First-principles data

ReBe₁₆Sn₁₅As₃₂ (space group P4̄, no. 81) by r²SCANh → V/N 22.1 Å^3/atom
ZnGa₃ON₃ (space group P1, no. 1) by r²SCAN+rVV10 → shear modulus 91 GPa, Young's modulus 234 GPa
orthorhombic perovskite zinc metagermanate by r²SCAN → incompressibility 233 GPa
NaGaTe₂ (space group I4̄2d, no. 122) by DD-r²SCANH with spin-orbit coupling → E_g^dir − E_g (DD-r2SCANH) 0.00 eV
(100) Hf₂O surface (space group Pnnm, no. 58) by r²SCAN → surface energy per unit area 1.91 J/m²
Ba₂₄BiSc₂₃O₆₀ (space group Pm, no. 6) by HSE06 → calculated E_g^SOC 3.60 eV
LiLa(CO₃)₂ (space group C2/c, no. 15) by r²SCAN → crystal density 3.90 g/cm^3, formation energy ΔE_cp relative to the most competing phases -19 meV per atom, E_coh 6.10 eV atom⁻¹
As₂Te₂Se (space group R3̄m, no. 166), interstitial lithium (Liᵢ) by a hydrogen-like model (on r²SCAN+rVV10's band mass) (remark: a hydrogen-like estimate) → donor depth below E_c 0.00 eV, deepest defect level measured from the nearest band edge 0.00 eV
AgZnGaSe₃ (space group Cm, no. 8) by r²SCAN+rVV10 → crystal density 5.58 g/cm^3, formation energy ΔE_cp relative to the most competing phases 21 meV per atom, E_coh 3.26 eV atom⁻¹
GdTaSi (space group P4/nmm, no. 129) by r²SCAN → crystal density 9.64 g/cm^3, formation energy ΔE_cp relative to the most competing phases -21 meV per atom, E_coh 6.19 eV atom⁻¹, density of states at the Fermi energy 0.25 per eV per atom
CuSnF6 (space group P-1) by r²SCAN+rVV10 (remark: the magnetic order is undecided) → maximum local magnetic moment 0.80 μ_B, J_s 0.00 T, energetic preference for ferromagnetism over the lowest-lying alternative ordering 0.0 meV per magnetic atom
GdAu2In (space group Fm-3m), (110) surface by RPBE (remark: on (110), nearest to Au) → dissociative adsorption barrier of gas-phase H₂ (RPBE) 0.47 eV, RPBE energy of the H₂ dissociation transition state relative to the gas-phase molecule and clean surface 0.47 eV, DFT-RPBE energy of side-by-side H₂ dissociation products 0.29 eV
Ba₄RuO₆ (space group R3̄c, no. 167) by r²SCAN → E_f -2.46 eV atom⁻¹
monoclinic perovskite bismuth manganite (space group C2/c, no. 15) by r²SCAN+rVV10 → crystal density 8.62 g/cm^3, formation energy ΔE_cp relative to the most competing phases 24 meV per atom, E_coh 4.66 eV atom⁻¹ [experiment: BiMnO3 (perovskite): density 8.43 g/cm³ (from unit-cell volume)]
(001) Y₄Cu₂AuSb₈ surface (space group P4̄m2, no. 115) by r²SCAN → molecular H₂O adsorption energy (DFT, r2SCAN) -0.84 eV
Ga2AlN3 (space group Imm2) by HSE06 → net magnetization 0.00 μ_B/atom
EuInN (space group P4/nmm, no. 129) by r²SCAN → maximum local magnetic moment 6.45 μ_B, J_s 1.35 T, unsigned degree of spin polarisation at E_F 84 %, energetic preference for ferromagnetism over the lowest-lying alternative ordering 5 meV per magnetic atom
LiPdCdIn (space group F4̄3m, no. 216) by r²SCAN → shear modulus 31 GPa, Young's modulus 84 GPa
Ca₂CdAs₂ (space group Cmc2₁, no. 36) by optB86b-vdW → E_f -0.99 eV atom⁻¹
CALYO (space group I4mm, no. 107) by HSE06 → calculated direct band gap 5.75 eV
Cd₈Zn₃PtTe₁₂ (space group P1, no. 1) by r²SCAN+rVV10 → E_f -0.43 eV atom⁻¹
ScTi₄N₆ (space group Cmcm, no. 63) by r²SCAN → surface energy of the most stable facet and termination in the N-rich limit 1.52 J/m²
BeSnP₂ (space group I4̄2d, no. 122) by r²SCAN+rVV10 → crystal density 4.00 g/cm^3, formation energy ΔE_cp relative to the most competing phases 0 meV per atom, E_coh 3.91 eV atom⁻¹
KAu₄Sn₂ (space group I4̄c2, no. 120) by r²SCAN → E_f -0.23 eV atom⁻¹
MnGa₁₄AlO₂₄ (space group P1, no. 1) by r²SCAN → V/N 10.5 Å^3/atom
Ga₂BiP (space group I4̄2d, no. 122), neutral vacancy on the gallium sublattice (V_Ga) by r²SCAN → M_tot(with vacancy) − M_tot(pristine) 0.00 μ_B
ordered Ge₀.₀₆₂₅Si₀.₉₃₇₅S₂ (space group I4̄, no. 82) by B3LYP → calculated E_g^SOC 4.28 eV, crystal density 2.18 g/cm^3, formation energy ΔE_cp relative to the most competing phases 69 meV per atom
CdAlSbTe (space group Pmn2₁, no. 31), elements: metals by r²SCAN → minimum swap energy ΔE_swap over pairs of unlike atoms 0.55 eV
Zr3Ru3SiP2 (space group P-62m) by r²SCAN → net magnetization 0.00 μ_B/atom
(011) Sc₇Si₂Te₂ surface (space group Imm2, no. 44) by r²SCAN+rVV10 → surface energy per unit area 1.05 J/m²
(131) YScAl surface (space group Cmcm, no. 63) by r²SCAN (remark: perhaps lowered by a distortion) → surface energy per unit area 1.22 J/m²
14H-silicon carbide (space group P3m1, no. 156) by r²SCAN → E_f -0.30 eV atom⁻¹ [experiment: SiC (phase not stated): formation enthalpy -65 kJ/mol (298 K)]